DFT results

## Cd₃PCl₃ (No. 164)
r2SCAN+rVV10 results
net magnetic moment: 0.0 μB/atom

## ScPt5Ge (P4/mmm)
r2SCAN meta-GGA results
net magnetic moment: 0.0 μB/atom

## SrNi₄P₃ (No. 123)
r2SCAN meta-GGA results
net magnetic moment: 0.0 μB/atom

## Sc₇V₉O₂₄ (No. 1)
r2SCAN+U+rVV10 results
net magnetic moment: 0.5 μB/atom

## Tb₃OsSi₃ (No. 12)
r2SCAN meta-GGA results
remark: 4f moments left out; the magnetic order is undecided
net magnetic moment: 0.1 μB/atom

## MgGa2SnN4 (Pc)
r2SCAN meta-GGA results
net magnetic moment: 0.0 μB/atom

## CuGe2P3 (Cc)
r2SCAN+rVV10 results
net magnetic moment: 0.0 μB/atom

## Be₈CoAl₈Si₇N₂₄ (No. 1)
r2SCAN meta-GGA results
net magnetic moment: 0.0 μB/atom